DFT results

Within DFT (PBE), trigonal As<sub>2</sub>Ga<sub>3</sub>P in P3m1 (+0.75% biaxial strain parallel to (0001)) is found to have a strain normal to the (0001) plane of -0.305 %.
Within DFT (PBE), trigonal AsGaInP in P3m1 (+3% biaxial strain parallel to (0001)) is found to have a strain normal to the (0001) plane of -1.242 %.